Calculated properties

DFT (r2SCAN) predicts that ordered ZnGeSb$_{1.5}$P$_{0.5}$ [C2] has a formation energy from the elements of -0.09 eV per atom. r2SCAN+rVV10 predicts that FNSn$_{2}$Sr$_{6}$ [Fm$\bar{3}$m] has a formation energy from the elements of -1.38 eV per atom. r2SCAN+U+rVV10 predicts that Ba$_{2}$CuF$_{6}$ [Cmce] has a formation energy from the elements of -3.48 eV per atom. DFT (r2SCAN) predicts that FeAl2B2 [P4/mbm] has a formation energy from the elements of -0.14 eV per atom. DFT (r2SCAN) predicts that BeCu$_{3}$ [P4/mmm] has a formation energy from the elements of -0.05 eV per atom. DFT (r2SCAN) predicts that CuFe$_{3}$Pd$_{4}$ [P4/mmm] has a formation energy from the elements of -0.12 eV per atom. DFT (r2SCAN) predicts that ClLi [P6$_{3}$mc] has a formation energy from the elements of -2.07 eV per atom. Measurements on ClLi (Fm-3m) find a formation enthalpy of -97.7 kcal/mol (single crystal, 298 K). r2SCAN+rVV10 gives As$_{2}$Li$_{4}$Sr [R$\bar{3}$m] a formation energy from the elements of -1.00 eV per atom.